* In$_5$N$_2$PSbAs (Cm): HSE03 density of states within about 0.4 eV of the Fermi level 0.069 states/eV per atom, energy of mixing from In5N2PAs2 and In5N2PSb2 in the Cm structure 0.170 meV/atom
* CuPbGeAs$_3$ (P1): optB86b-vdW density of states within about 0.4 eV of the Fermi level 0.216 states/eV per atom